Calculated properties

ordered In0.125Ga0.875Te0.125Se0.875 (space group P3m1) was studied in rVV10, where its calculated electronic gap between occupied and empty levels equals 0.073 eV.
The (110) surface of Nb5Cr4Fe (space group P4/mmm) (6.5 Å film) was studied in DFT-HSE06 (remark: doubtful: it includes the strain energy of another functional's geometry), where its surface energy equals 1.9 J/m².
AgS2TaO7 (space group Cmcm) was studied in HSE06+D3, where its volume per atom equals 14 Å^3/atom.
The (11-20) facet of KTiS2 (space group R3m) (3.5-Å-thick slab) was studied in PBEsol+DMFT, where its largest instantaneous d-shell magnetic moment equals 1.596 μB.
Ca4ZnAl (space group P4/mmm) was studied in DFT-PBEsol, where its DOS within ~0.4 eV of E_F equals 0.728 states/eV per atom.
Within DFT-r2SCAN, ordered Ta0.2Nb0.8Mn (space group P4/mmm) is found to have a formation energy of 0.0 eV per atom.
ordered GaP0.6As0.4 (space group C2) was studied in DFT-r2SCAN, where its volume per atom equals 21 Å^3/atom.
Ni2AuZn (space group P4/mmm) was studied in DFT-HSE06 (remark: doubtful: the cell isn't fully relaxed), where its net magnetic moment μ equals 0.2 μB/atom.
The (11-20) facet of Ta2Mo (space group P-3m1) (9.1-Å-thick slab) was studied in DFT-r2SCAN, where its mean nearest-neighbour distance equals 2.709 Å, its film thickness t from the outermost nuclear positions equals 6.990 Å and its closest atom–atom distance equals 2.676 Å.
Neutral Se_S (site 3 of 3) in In5GaSe3S3 (space group P1) (relative to the pure elements, supercell of 36 atoms) was studied in HSE06+D3(BJ) (remark: doubtful: it includes the strain energy of another functional's geometry), where its formation enthalpy equals 0.1 eV.
Within GAM, P_Sb in FrMnSb (space group P4/nmm) (1 out of 8) (remark: doubtful: it includes the strain energy of another functional's geometry) is found to have a substitutional energy of -0.1 eV.
The (100) surface of La2Au2Ga (space group P4/mbm) (3.9 Å film) was studied in r2SCAN+SOC, where its DOS within ~0.2 eV of E_F equals 0.854 states/eV per atom.
ordered Mg0.25Cd0.75Se0.75Te0.25 (space group P3m1) was studied in DFT-r2SCAN, where its m_h* (harmonic average over directions) equals 0.341 m_0.
Within SevenNet-l3i5+D3(BJ) (machine-learned potential), Sr3Nb2O8 (space group R-3m) is found to have an elastic tensor component C11 of 97.47 GPa, an elastic tensor component C12 of 44.52 GPa, an elastic tensor component C13 of 70.85 GPa, an elastic tensor component C33 of 206.4 GPa, an elastic tensor component C44 of -10.55 GPa and a highest zone-center phonon frequency of the computed cell of 865.6 cm⁻¹.
The (100) facet of YTiNbIr2 (space group I-4m2) (6.5-Å-thick slab) was studied in r2SCAN+SOC, where its surface energy equals 2.1 J/m².
Within PET-OMat-S (machine-learned potential), Sc2MnRh3 (space group P-3m1) is found to have a formation energy of -0.8 eV per atom.